DFT results

formula, space group, system, method, result
C15b Ni4YMg, -, -, WC, density of states within about 0.2 eV of the Fermi level 0.855 states/eV per atom
TaNbSi2C4, #156, "ε_[11-20] = -0.8%, uniaxial", PBEsol, "density of states within about 0.2 eV of the Fermi level 0.381 states/eV per atom; energy relative to the unstrained cell 0.813 meV/atom; uniaxial stress, positive in tension -2.605 GPa"